First-principles data

Crystal & Symmetry & Theory & net spin moment [μB/atom] \\
\hline
ZrCu6Ga6 & Immm & DFT-r2SCAN & 0.00 \\
KMn3 & P63/mmc & DFT-r2SCAN & 0.00 \\
ScNi2B2C & P4/mmm & DFT-r2SCAN & 0.00 \\
(NO)(BF4) & P212121 & r²SCAN+rVV10 & 0.00 \\
La3Au3Bi4 & I-43d & r²SCAN+rVV10 & 0.00 \\
Cs7CuPb8 & Pa-3 & r²SCAN+rVV10 & 0.00 \\
AlVO4 & C2221 & r²SCAN+U & 0.00 \\
CsCuO2 & Cmcm & r²SCAN+U & 0.00 \\
Cu2AuPSe4 & I-42m & DFT-r2SCAN & 0.00 \\
MoSe2 & P63mc & r²SCAN+rVV10 & 0.00 \\
Hg2NbSbO6 & C2 & DFT-HSE06 & 0.00 \\
TiMo2Sb3Te4 & Fmm2 & r²SCAN+rVV10 & 0.00 \\